Calculated properties

TlSe-type GaInTe2 | LDA | heat of formation -0.28 eV atom⁻¹
Tl2Pb2S3 (C2/m) | PET-MAD-S 1.6 (machine-learned potential) | heat of formation -0.60 eV atom⁻¹
orthorhombic intermetallic NbCuZn (Cmcm) | r2SCAN | heat of formation 0.02 eV atom⁻¹
tetragonal lead titanium tin oxide (Pb2TiSnO6) (P4mm) | mBEEF | heat of formation -2.00 eV atom⁻¹